First-principles data

HCO adsorbed on Al/Cu-terminated η2-CuAl(001) (axes b < c < a) by rev-vdW-DF2 -> nearest surface Al distance from adsorbate C 2.01 Å, nearest surface Al distance from adsorbate O 1.87 Å, length of the C–H bond in the adsorbed state 1.11 Å, length of the C–O bond in the adsorbed state 1.29 Å